WC run on tetragonal AgZn2 (space group I4/mcm) finished: density of states within about 0.2 eV of the Fermi level = 0.291 states/eV per atom
WC run on trigonal CdSnS2 (space group P3m1), with the lattice vectors of CdZnS2 finished: density of states within about 0.2 eV of the Fermi level = 0.168 states/eV per atom, mean Fermi velocity = 4.015 10⁵ m/s
r²SCAN run on cubic TiNbMoAl (space group F-43m) (remark: doubtful) finished: density of states within about 0.2 eV of the Fermi level = 0.287 states/eV per atom
GGA-PBEsol run on B2 YZn (space group Pm-3m) finished: density of states within about 0.2 eV of the Fermi level = 1.141 states/eV per atom, mean Fermi velocity = 2.918 10⁵ m/s, Drude plasma energy (mean over directions) = 4.174 eV, resistivity times mean free path, ρλ (mean over directions) = 10.04 10⁻¹⁶ Ω m²
r²SCAN run on cubic AgCuAl2 (space group Fm-3m) finished: density of states within about 0.2 eV of the Fermi level = 0.357 states/eV per atom, mean Fermi velocity = 8.804 10⁵ m/s, Drude plasma energy (mean over directions) = 7.312 eV, resistivity times mean free path, ρλ (mean over directions) = 9.442 10⁻¹⁶ Ω m²
GGA-PBE run on trigonal discandium carbide (space group P-3m1) finished: density of states within about 0.2 eV of the Fermi level = 0.902 states/eV per atom, mean Fermi velocity = 2.104 10⁵ m/s
r²SCAN run on alpha-scandium finished: density of states within about 0.2 eV of the Fermi level = 1.932 states/eV per atom, mean Fermi velocity = 2.334 10⁵ m/s, Drude plasma energy (mean over directions) = 3.774 eV, Drude plasma energy (in the basal plane) = 3.072 eV, Drude plasma energy (along c) = 4.884 eV, resistivity times mean free path, ρλ (mean over directions) = 9.141 10⁻¹⁶ Ω m²
GGA-PBEsol run on hexagonal palladium antimonide (space group P63/mmc), with the lattice vectors of NiSb finished: density of states within about 0.2 eV of the Fermi level = 0.356 states/eV per atom, mean Fermi velocity = 8.367 10⁵ m/s
PBE+D3(BJ) run on orthorhombic Ag3In (space group Pmm2) finished: density of states within about 0.2 eV of the Fermi level = 0.286 states/eV per atom
LAK run on tetragonal TaMo3 (space group P4/mmm) (remark: doubtful) finished: density of states within about 0.2 eV of the Fermi level = 0.455 states/eV per atom
optB86b-vdW run on trigonal CaZn2Sb2 (space group P-3m1), -1.5% biaxial strain parallel to (0001), zero out-of-plane strain finished: density of states within about 0.2 eV of the Fermi level = 0.035 states/eV per atom, energy relative to the unstrained cell = 4.330 meV/atom, mean in-plane stress, positive in tension = -1.920 GPa
GGA-PBE run on fluorite-type PtAl2 (space group Fm-3m), on the lattice of PtGa2 finished: density of states within about 0.2 eV of the Fermi level = 0.405 states/eV per atom, mean Fermi velocity = 9.876 10⁵ m/s
GGA-PBE run on rocksalt yttrium monoselenide (space group Fm-3m), -1% equibiaxial strain in (001) finished: density of states within about 0.2 eV of the Fermi level = 0.502 states/eV per atom, mean Fermi velocity = 8.268 10⁵ m/s, energy relative to the unstrained cell = 3.507 meV/atom, mean in-plane stress, positive in tension = -2.291 GPa
GGA-PBEsol run on PtCu3 (space group Pm-3m), -1.2% uniaxial strain along [001] finished: density of states within about 0.2 eV of the Fermi level = 0.458 states/eV per atom, mean Fermi velocity = 5.044 10⁵ m/s, Drude plasma energy (mean over directions) = 6.633 eV, Drude plasma energy (in the basal plane) = 6.588 eV, Drude plasma energy (along c) = 6.721 eV, resistivity times mean free path, ρλ (mean over directions) = 8.557 10⁻¹⁶ Ω m²
r²SCAN run on AlB2-type yttrium diboride, -1.2% equibiaxial strain in (0001) finished: density of states within about 0.2 eV of the Fermi level = 0.291 states/eV per atom, mean Fermi velocity = 6.579 10⁵ m/s, Drude plasma energy (mean over directions) = 5.328 eV, Drude plasma energy (in the basal plane) = 5.558 eV, Drude plasma energy (along c) = 4.836 eV, resistivity times mean free path, ρλ (mean over directions) = 11.71 10⁻¹⁶ Ω m²
TPSS run on TaNbCN (space group Pmm2) finished: density of states within about 0.2 eV of the Fermi level = 0.549 states/eV per atom, mean Fermi velocity = 3.610 10⁵ m/s
WC run on Heusler HfPd2Al finished: density of states within about 0.2 eV of the Fermi level = 0.583 states/eV per atom, mean Fermi velocity = 4.683 10⁵ m/s
GGA-PBE run on B1 scandium antimonide, +0.5% equibiaxial strain in (110) finished: density of states within about 0.2 eV of the Fermi level = 0.181 states/eV per atom, mean Fermi velocity = 6.543 10⁵ m/s, energy relative to the unstrained cell = 0.380 meV/atom, mean in-plane stress, positive in tension = 0.602 GPa
r²SCAN run on cubic NbMo (space group Pm-3m) finished: density of states within about 0.2 eV of the Fermi level = 0.563 states/eV per atom, mean Fermi velocity = 8.669 10⁵ m/s, shear modulus (Hill average) = 79.83 GPa, Young's modulus (Hill average) = 214.2 GPa, Drude plasma energy (mean over directions) = 8.349 eV, resistivity times mean free path, ρλ (mean over directions) = 6.522 10⁻¹⁶ Ω m²
GGA-PBEsol run on bcc Sn (space group Im-3m) finished: density of states within about 0.2 eV of the Fermi level = 0.572 states/eV per atom, mean Fermi velocity = 14.94 10⁵ m/s, Drude plasma energy (mean over directions) = 11.64 eV, resistivity times mean free path, ρλ (mean over directions) = 5.677 10⁻¹⁶ Ω m², energy relative to the β-tin structure = 33.89 meV/atom
r²SCAN run on beta-lithium aluminide (space group Fd-3m) finished: density of states within about 0.2 eV of the Fermi level = 0.135 states/eV per atom, Drude plasma energy (mean over directions) = 2.514 eV, resistivity times mean free path, ρλ (mean over directions) = 42.08 10⁻¹⁶ Ω m²
r²SCAN run on C15 SrPt2 finished: density of states within about 0.2 eV of the Fermi level = 0.620 states/eV per atom, Drude plasma energy (mean over directions) = 4.499 eV, resistivity times mean free path, ρλ (mean over directions) = 12.45 10⁻¹⁶ Ω m²
r²SCAN run on cubic LaIn3 (space group Pm-3m) finished: density of states within about 0.2 eV of the Fermi level = 0.472 states/eV per atom, Drude plasma energy (mean over directions) = 5.960 eV, resistivity times mean free path, ρλ (mean over directions) = 11.90 10⁻¹⁶ Ω m²
GGA-PBEsol run on fluorite-type AuIn2, +0.8% equibiaxial strain in (001) finished: density of states within about 0.2 eV of the Fermi level = 0.345 states/eV per atom, mean Fermi velocity = 11.49 10⁵ m/s, Drude plasma energy (mean over directions) = 7.343 eV, Drude plasma energy (in the basal plane) = 7.380 eV, Drude plasma energy (along c) = 7.269 eV, resistivity times mean free path, ρλ (mean over directions) = 11.22 10⁻¹⁶ Ω m²